DFT results

With r²SCAN+rVV10, we obtain for the reaction SiH3* → SiH2* + H* (further dissociation; following SiH4 → SiH3* + H*; the grafted Si is bonded to one Al of the surface) on clean (111) surface of Al (1.10 nm² cell) a Si-H distance at the transition state (a bond that the reaction breaks) of 1.91 Å and a lower bound on the transition state's imaginary frequency of 115 cm-1.